{"formula": "2×1-reconstructed Si(100) slab with both atoms of every dimer singly Cl-terminated", "case": "Cl atom (bonded to Al; one of 3 alike) of intact adsorbed AlCl3, areal coverage of 0.85 per square nanometer", "xc": "r²SCAN ΔSCF on r²SCAN+rVV10 geometries", "remark": "not checked against measurements", "Cl 2p3/2 core-electron binding energy shift (ΔCEBE) relative to Cl bound to Al in an isolated AlCl3 molecule [eV]": -2.28, "initial-state contribution to the chlorine 2p3/2 chemical shift from chlorine bonded to aluminum in AlCl3 vapour [eV]": -0.94, "Cl 2p3/2 final-state shift (screening part only) vs. Al-bonded Cl in AlCl3(g) [eV]": -1.34}
{"formula": "hydrogenated silicon-rich silicon nitride (SRN, a-SiN:H, H atomic fraction 13%) represented by Si52N56H16", "case": "reaction Si-H + HF → Si-F + H2 of one molecule with one Si-H bond, site-averaged over 3 representative bonds", "xc": "r²SCAN+rVV10", "remark": "barely checked against measurements; the glass is a bond-switching model; probably about 0.2 eV too low, to judge by coupled cluster on molecules", "TS energy (relative to the isolated molecule and bare glass) [eV]": 1.16, "ΔE‡ relative to the molecule's lowest minimum beside the bond [eV]": 1.53}
{"formula": "germanium-I", "case": "substitutional barium atom", "xc": "DD-RSH-CAM", "remark": "a further charge may be stable; a charge may not be stable; this method missed its lab check", "lowest stable charge state [e]": -2}
{"formula": "amorphous Si3N4 with 4.3×10¹⁴ cm⁻² NH2 and 4.3×10¹⁴ cm⁻² NH", "case": "reaction [C11H19O2]* + Hf(NMe2)4 → NMe2* + [C11H19O2]Hf(NMe2)3 (Hf(NMe2)4 = tetrakis(dimethylamido)hafnium) at a full inhibitor layer of 2,2,6,6-tetramethyl-3,5-heptanedione (enol) (bound by Hthd + NH2* → C11H19O2* + NH3; 1.7 per nm²), 1.16 nm² supercell, gas pressure 10 Pa", "xc": "transition-state theory on HSE06-D3(BJ)//r²SCAN+rVV10", "remark": "not checked against measurements; from a constrained structure, not a true saddle; its edge-sharing tetrahedra may be unusually reactive; one patch of a glass that a learned potential made; the slab has a lower form; with estimated vibrations", "log10 of the forward rate constant from the adsorbed state (s⁻¹) at 250 °C": -61.4}
{"formula": "IrF6 on the (111) surface of iridium precovered with 3.9 NH species per nm²", "case": "simulation cell of 1.03 nm² in the surface plane", "xc": "optB88-vdW//rev-vdW-DF2", "remark": "the same calculation in rev-vdW-DF2 missed its lab check on clean surfaces; the layer has a lower arrangement that the search missed; the search may have missed a lower arrangement of the layer", "energy of adsorption (negative = exothermic) [eV]": -3.24, "weakening of adsorption relative to the clean surface (positive if weaker) [eV]": -0.72}
{"formula": "vapor-phase GeF2(NH2) splitting into neutral GeF2 and NH2 fragments", "xc": "CCSD(T)//ωB97X-D3(BJ)", "remark": "not checked against measurements", "bond dissociation energy at 0 K [eV]": 1.35}
{"formula": "bare W(110)", "case": "surface W atom (bonded to H and 10 W, and to C and Pt of the adsorbate; 0.1 Å above the adsorbate-free surface's top heavy atom) beside reacted Pt(MeCp)Me3 (split into C8H13Pt (on W) and CH3 (on W)), coverage 0.88 per nm²", "xc": "r²SCAN+rVV10", "remark": "other products may be lower", "internuclear distance of the tungsten-hydrogen bond [Å]": 2.03, "minimum bond distance r_min(W–W) [Å]": 2.69, "maximum W–W bond length [Å]": 3.35, "W–C bond length to the adsorbate [Å]": 2.51, "W–Pt bond length to the adsorbate [Å]": 2.66}
{"formula": "sapphire (aluminium oxide)", "case": "molybdenum-for-aluminum substitution, charge state +3, free-carrier scattering neglected, defect concentration 1 × 10²⁰ cm⁻³, directionally averaged", "xc": "PBEsol (partly with r²SCAN force constants) + T-matrix and Boltzmann transport", "remark": "the same calculation in r2SCAN missed its lab check on dopants that give free carriers; the defect's scattering is probably a little low; may not be converged in the phonon mesh", "phononic thermal conductivity kph at 200 K [W/m-K]": 38.0, "phononic thermal conductivity kph at 400 K [W/m-K]": 18.7, "phononic thermal conductivity kph at 600 K [W/m-K]": 13.1}
{"formula": "As substituting for one Ta atom at a depth of 0.8 Å in Si-terminated TaSi2(10-12)", "case": "As moves off-site on relaxation", "xc": "BEEF-vdW on rescaled rev-vdW-DF2 geometries", "remark": "the same calculation in rev-vdW-DF2 missed its lab check on pure metals", "substitution energy of As for Ta (As referenced to gas-phase AsH3 minus 3/2 H2, Ta to solid Ta) [eV]": 0.79}
{"formula": "gas-phase dissociation SiH3(OEt)⁺ → SiH2(OEt)⁺ + H", "xc": "ωB97M-V//ωB97X-D3(BJ)", "remark": "not checked against measurements", "dissociation energy at 0 K [eV]": 0.82}
{"formula": "amorphous In-Zn-O with In:Zn = 1:5", "case": "O atom (of those within 4 Å) whose 1s level changes most at an O vacancy holding one H (charge -1; with two electrons trapped on metals)", "xc": "r²SCAN ΔSCF", "remark": "not checked against measurements; a learned potential made the glass; most sites may ionize in a larger cell; most sites are probably less stable than at charge +1", "1σ width of the O 1s core-level shift (CLS) distribution for 5 sites [eV]": 0.27}
{"formula": "amorphous HfO2 with 6.7 OH per nm²", "case": "reaction O-H* + HfCp(NMe2)3 → O-Hf(C5H5)(NMe2)2* + HNMe2 (HfCp(NMe2)3 = (cyclopentadienyl)tris(dimethylamido)hafnium) at a full inhibitor layer of acetylacetone (enol) (bound by Hacac + OH* → C5H7O2* + H2O; 3.3 per nm²), less one molecule per cell,, 1.19 nm² cell", "xc": "ωB97M-V//r²SCAN+rVV10", "remark": "not checked against measurements; a surface atom is drawn up, over an unknown barrier; one patch of a glass that a learned potential made", "ΔE, separated reactants → adsorbed products [eV]": 0.00, "reaction energy between isolated reactants and isolated products [eV]": -0.30}